{"formula": "L10 NiPt", "case": "(1 1 0) face, 9.5 Å film", "xc": "GGA-PBEsol", "D(E) averaged from about 0.2 eV below to about 0.2 eV above E_F [states/eV per atom]": 1.546, "electron spin polarization in an energy window around E_F [%]": -57.23, "maximum local spin moment [μ_B]": 0.834}
{"formula": "rhombohedral Sb", "sg": "R-3m", "xc": "LDA", "remark": "doubtful", "D(E) averaged from about 0.2 eV below to about 0.2 eV above E_F [states/eV per atom]": 0.076}
{"formula": "CoGePtSi", "sg": "No. 26", "case": "(0 1 0) face, 18.1 Å film", "xc": "GGA-PBEsol", "D(E) averaged from about 0.2 eV below to about 0.2 eV above E_F [states/eV per atom]": 0.321}
{"formula": "Hf", "sg": "P6/mmm", "case": "(0001) surface, 10.1 Å film", "xc": "LDA", "D(E) averaged from about 0.2 eV below to about 0.2 eV above E_F [states/eV per atom]": 0.826}
{"formula": "PtSeTe", "sg": "Cm", "case": "(010) surface, 3.9 Å film", "xc": "r²SCAN", "D(E) averaged from about 0.2 eV below to about 0.2 eV above E_F [states/eV per atom]": 0.343}
{"formula": "SrCu2Ge2", "sg": "I4/mmm", "case": "(100) surface, 6.3 Å film", "xc": "GGA-PBE", "remark": "doubtful", "D(E) averaged from about 0.2 eV below to about 0.2 eV above E_F [states/eV per atom]": 0.519}
{"formula": "Fe2CoNi", "sg": "P4/mmm", "case": "(110) surface, 3.6 Å film", "xc": "GGA-PBE", "D(E) averaged from about 0.2 eV below to about 0.2 eV above E_F [states/eV per atom]": 1.321, "electron spin polarization in an energy window around E_F [%]": -74.23, "maximum local spin moment [μ_B]": 2.886}
{"formula": "Co6Pd", "sg": "C2/m", "case": "(100) surface, 11.7 Å film", "xc": "PW91", "D(E) averaged from about 0.2 eV below to about 0.2 eV above E_F [states/eV per atom]": 1.153, "electron spin polarization in an energy window around E_F [%]": -77.00, "maximum local spin moment [μ_B]": 2.028}
{"formula": "NbO4Ru", "sg": "No. 65", "case": "(1 0 0) face, 9.7 Å film", "xc": "GGA-PBEsol", "D(E) averaged from about 0.2 eV below to about 0.2 eV above E_F [states/eV per atom]": 0.808}
{"formula": "RhSi", "sg": "P21/c", "case": "(010) surface, 9.2 Å film", "xc": "PW91", "D(E) averaged from about 0.2 eV below to about 0.2 eV above E_F [states/eV per atom]": 0.312}
{"formula": "3R-NbSe2", "sg": "R3m", "case": "sheet, 4 layers", "xc": "rev-vdW-DF2", "D(E) averaged from about 0.2 eV below to about 0.2 eV above E_F [states/eV per atom]": 0.887}
{"formula": "Pd4S", "sg": "No. 114", "case": "(1 0 0) face, 5.1 Å film", "xc": "LDA", "D(E) averaged from about 0.2 eV below to about 0.2 eV above E_F [states/eV per atom]": 1.020}
{"formula": "Sc3In", "case": "(111) film, about 8 Å thick, with Cd for the outermost In", "xc": "LDA", "D(E) averaged from about 0.2 eV below to about 0.2 eV above E_F [states/eV per atom]": 1.722}
{"formula": "TiGeSi", "sg": "F222", "case": "(110) surface, 4.2 Å film", "xc": "LDA", "D(E) averaged from about 0.2 eV below to about 0.2 eV above E_F [states/eV per atom]": 0.570}
{"formula": "C14 HfOs2", "case": "(10-10) face, 4.5 Å film", "xc": "r²SCAN", "D(E) averaged from about 0.2 eV below to about 0.2 eV above E_F [states/eV per atom]": 0.995}
{"formula": "hcp Sc", "sg": "No. 194", "case": "(0001) face, 5.1 Å film", "xc": "GGA-PBEsol", "D(E) averaged from about 0.2 eV below to about 0.2 eV above E_F [states/eV per atom]": 2.982}
{"formula": "C3Nb2Ta", "sg": "No. 71", "case": "(0 0 1) face, 19.0 Å film", "xc": "vdW-DF-cx", "D(E) averaged from about 0.2 eV below to about 0.2 eV above E_F [states/eV per atom]": 0.420}
{"formula": "Ga4Ni3", "sg": "No. 12", "xc": "vdW-DF-C09", "D(E) averaged from about 0.2 eV below to about 0.2 eV above E_F [states/eV per atom]": 0.475}
{"formula": "HfN2Zr", "sg": "No. 187", "case": "(11-20) face, 6.3 Å film", "xc": "GGA-PBE", "D(E) averaged from about 0.2 eV below to about 0.2 eV above E_F [states/eV per atom]": 0.560}
{"formula": "BaPtSi", "case": "slab cut parallel to the (001) plane, about 10 Å thick (on the ordered crystal's own axes)", "xc": "GGA-PBEsol", "D(E) averaged from about 0.2 eV below to about 0.2 eV above E_F [states/eV per atom]": 0.527}
{"formula": "CIn2O", "sg": "No. 187", "xc": "LDA", "D(E) averaged from about 0.2 eV below to about 0.2 eV above E_F [states/eV per atom]": 0.130}
{"formula": "L12 AlCu3", "sg": "No. 221", "case": "(1 1 1) face, 8.5 Å film", "xc": "GGA-PBE", "remark": "doubtful", "D(E) averaged from about 0.2 eV below to about 0.2 eV above E_F [states/eV per atom]": 0.385}
{"formula": "La", "case": "slab cut parallel to the (0001) plane, about 9 Å thick, with Y for the outermost La", "xc": "GGA-PBE", "D(E) averaged from about 0.2 eV below to about 0.2 eV above E_F [states/eV per atom]": 2.514}
{"formula": "IrMn3", "sg": "No. 194", "case": "(10-10) face, 4.4 Å film", "xc": "revPBE", "remark": "doubtful", "D(E) averaged from about 0.2 eV below to about 0.2 eV above E_F [states/eV per atom]": 1.421}